At the r²SCAN level, the bismuth copper manganese sulfide Bi2CuMnS5 (Cmc21, orthorhombic) shows a logarithmic derivative of the magnetic moment with respect to volume of 0.08 and a bulk modulus of 24.8 GPa.
According to r²SCAN, the hafnium titanium sulfide HfTi4S8 (R-3m, rhombohedral) has a logarithmic derivative of the magnetic moment with respect to volume of 7.58 and a bulk modulus of 75.3 GPa.